Computed values

compound	space group	case	theory	remark	result	lab value
chalcopyrite silver selenogallate	-	-	DFT-HSE06	-	bulk modulus 55 GPa	bulk modulus 65 GPa (chalcopyrite)
PdNi	-	(11-20) film, about 8 Å thick, with Ru for the outermost Pd	GAM	-	net magnetic moment 0.87 μB/atom	-
Y2AgAl8	#65	substitutional Zn on the Al site (site 2 of 3), 1-in-24 replacement	DFT-r2SCAN	-	density of states within about 0.4 eV of the Fermi level 0.302 states/eV per atom	-
Hf3VS2Se6	#8	freestanding sheet, 1L	rVV10	-	computed band gap 0.00 eV	-
FeSi-type ruthenium monosilicide	-	substitutional Pd on the Si site, 1-in-16 replacement	r2SCAN+D3(BJ)-ATM+SOC	doubtful: it includes the strain energy of another functional's geometry	substitution energy 3.08 eV	-
ScFeAl2	P4/mmm	-	DFT-HSE06	-	computed band gap 0.00 eV	-
Ti4SnBiN2(11-20) slab	#187	8.0-Å-thick slab	v2-sregTM	-	density of states within about 0.2 eV of the Fermi level 0.618 states/eV per atom	-
MgCd2S2Se	Imm2	-	DFT-HSE06	-	lattice constant a 4.175 Å; lattice constant b 4.186 Å; lattice constant c 17.64 Å; density 4.226 g/cm³; mean distance to the nearest neighbour 2.527 Å; shortest distance between two atoms 2.471 Å	-
In2Au2Sn	#164	substitutional Li on the Au site, 1-in-12 replacement	DFT-PBEsol	doubtful: it relaxed to a cell whose proportions differ from the given one's by over 8%	density of states within about 0.4 eV of the Fermi level 0.406 states/eV per atom	-
CaCoF4	I41/a	(001) surface, 8.2 Å film	DFT-PBEsol	-	net magnetic moment 0.50 μB/atom	-
Zr2HfSiO8	#82	-	MACE-MPA-0 (machine-learned potential)	-	volume 11.0 Å³/atom	-
zinc metavanadate(110) slab	#38	7.4-Å-thick slab	DFT-r2SCAN	-	electron affinity 5.57 eV	-